Calculated properties

bixbyite Y2O3, pair made of a vacancy on the oxygen sublattice and a germanium-for-yttrium substitution, charge -3, on the Y site with 6 O at 2.25 to 2.33 Å, atom: Y with 5 O at 2.26 to 2.33 Å and 1 Ge at 2.81 Å, 2.4 Å from the defect; HSE06 ΔSCF on r2SCAN geometries (remark: such values missed their lab check, which had only other elements); yttrium 3d core-electron binding energy minus its value at the same site in the defect-free lattice: -1.50 eV; Y 3d binding energy minus its site-averaged value in the defect-free lattice: -1.42 eV